Calculated properties

| crystal | symmetry | system | theory | remark | result |
|---|---|---|---|---|---|
| YSc4Al2N7 | Cm | - | DFT-PBE | doubtful: it includes the strain energy of another functional's geometry | formation energy per atom -1.55 eV/atom |
| YCI | - | two-dimensional structure | DFT-PBEsol | - | DOS near EF (about ±0.4 eV) 0.257 states/eV per atom |